PET-MAD-S 1.6 (machine-learned potential) predicts that tetragonal LuYCl5F (I4mm) has a formation enthalpy of -2.84 eV/atom.
r²SCAN+rVV10 predicts that VHf2Se2S4 (C2/m) has a formation enthalpy of -1.47 eV/atom.
r2SCAN gives InAl4N2P3 (R3m) a formation enthalpy of -0.62 eV/atom.
r²SCAN+D3(BJ) predicts that trigonal ordered Ta0.5Nb0.5W2 (P-3m1) has a formation enthalpy of -0.07 eV/atom.
HSE06 gives orthorhombic PtHg4Cu3 intermetallic (Pmmm) (remark: doubtful: it includes the strain energy of another functional's geometry) a formation enthalpy of 0.01 eV/atom.
SG4 gives KBiSTe (R3m) (remark: doubtful: it includes the strain energy of another functional's geometry) a formation enthalpy of -0.65 eV/atom.
r²SCAN+D3(BJ)+SOC predicts that BaCuAs (I41md) (remark: doubtful: it includes the strain energy of another functional's geometry) has a formation enthalpy of -0.86 eV/atom.
r2SCAN predicts that tetragonal TaW4Ir5 intermetallic (P4/mmm) has a formation enthalpy of -0.36 eV/atom.
r2SCAN predicts that monoclinic Bi4Y3La5As2Te2 (Cm) has a formation enthalpy of -1.50 eV/atom.
HSE06 gives monoclinic BaAu4As2 (barium gold arsenide) (C2/m) (remark: doubtful: it includes the strain energy of another functional's geometry) a formation enthalpy of -0.33 eV/atom.
WC gives SnP2 (Pa-3) (remark: doubtful: it includes the strain energy of another functional's geometry) a formation enthalpy of -0.03 eV/atom.
HSE06 gives hexagonal Ca3As2P (P-62m) a formation enthalpy of -1.20 eV/atom.